DFT results

optB88-vdW//rev-vdW-DF2 predicts that the reaction cyclo[CCCHCHCH]* → CCHCHCHC* on Mo(110) precovered with 10.7 O per nm² (1.12 nm² surface supercell) (remark: the same calculation in rev-vdW-DF2 missed its lab check on clean surfaces' barriers; the layer rearranges into a higher form than its reference, and a lower one may exist; the layer has a lower arrangement that the search missed; the barrier may be far too high, as the path may not begin at the reactant's lowest pose) has a reverse activation barrier from the adsorbed product of 1.25 eV.